Computed values

With DFT (r2SCAN), we obtain for a (11$\bar{2}$0)-oriented BaCaPt$_{2}$Ga$_{2}$ surface (P$\bar{3}$m1) (6.6 Å thin film) a surface energy of 0.91 J/m2.

Calculations on Ga substituting for Sc (site 2 of 2) in Sc2AlN3 (Pmmn) (1 in 16) with DFT (LDA) (remark: doubtful: it includes the strain energy of another functional's geometry) yield a substitution energy of 3.96 eV.

Calculations on Bi-site Pb ($\mathrm{Pb_{Bi}}$) in Pd$_{9}$CuBi$_{2}$ (P4/mmm) (1 out of 4) with hybrid DFT (HSE06) yield a density of states within about 0.4 eV of the Fermi level of 0.486 states/eV per atom.

Calculations on a (100) film of Ni2AuGa (about 9 Å thick (on the ordered crystal's own axes), with Co for the outermost Ni) with DFT-PBEsol yield a work function of 4.43 eV.

Calculations on Ba$_{2}$TaRuO$_{6}$ (Fm$\bar{3}$m) with r2SCAN+D3(BJ) yield a density of states within about 0.4 eV of the Fermi level of 0.296 states/eV per atom, a spin polarisation near the Fermi level of -83.54 % and a largest spin moment on one atom of 0.680 μB.

With DFT-PBEsol, we obtain for the (11$\bar{2}$0) facet of tungsten diboride (WB$_{2}$) (R$\bar{3}$m) (9.0 Å thin film) a work function of 5.02 eV.

With DFT (LDA), we obtain for Sc$_{3}$Co$_{2}$Pd (P4/mmm) a density of states within about 0.2 eV of the Fermi level of 0.733 states/eV per atom, a spin polarisation near the Fermi level of 1.20 % and a largest spin moment on one atom of 0.207 μB.

Calculations on Co$_{3}$GaAl$_{2}$In (C2/m) with AM05 yield a net magnetic moment of 0.12 μB/atom.

With HSE12s, we obtain for the (110) surface of IrNiCu2 (P4mm) (3.7 Å film) a net magnetic moment of 0.63 μB/atom.

With HSE12s, we obtain for Ba$_{12}$Al$_{2}$Zn (I4/m) a density of states within about 0.4 eV of the Fermi level of 0.992 states/eV per atom and an energy of mixing from Ba4Al and Ba4Zn in the I4/m structure of -4.004 meV/atom.

With r2SCAN+SOC, we obtain for a (100)-oriented Pd$_{3}$Au$_{3}$Cu$_{2}$ surface (Immm) (3.9 Å thin film) a density of states within about 0.2 eV of the Fermi level of 0.561 states/eV per atom.

With DFT (r2SCAN), we obtain for the (001) surface of InNiO3 (Pnma) (7.6 Å film) a density of states within about 0.2 eV of the Fermi level of 0.133 states/eV per atom, a spin polarisation near the Fermi level of 69.73 % and a largest spin moment on one atom of 0.989 μB.

Calculations on a (110)-oriented ordered AgCl$_{0.5}$Br$_{0.5}$ surface (I$\bar{4}$2d) (10.6 Å thin film) with DFT (r2SCAN) yield a surface energy of 0.10 J/m2.

With r2SCAN+SOC, we obtain for a neutral Ag vacancy ($\mathrm{V_{Ag}}$) in La$_{2}$ScAg (P4mm) (32-atom cell, chemical potentials of the pure elements) (remark: doubtful: it includes the strain energy of another functional's geometry) a formation energy of 1.23 eV.

Calculations on a neutral La vacancy ($\mathrm{V_{La}}$) in LaRh$_{3}$Ga$_{2}$ (P6/mmm) (36-atom cell, chemical potentials of the pure elements) with DFT (r2SCAN) yield a formation energy of 3.92 eV.

Calculations on NaLuRhSb (Imm2) with SevenNet-0 (machine-learned potential) yield a shear modulus (Hill average) of 14.63 GPa, a Young's modulus (Hill average) of 41.57 GPa, a Poisson's ratio (Hill average) of 0.421, a longitudinal speed of sound in a polycrystal of 3.465 km/s, a transverse speed of sound in a polycrystal of 1.279 km/s and an elastic Debye temperature of 160.3 K.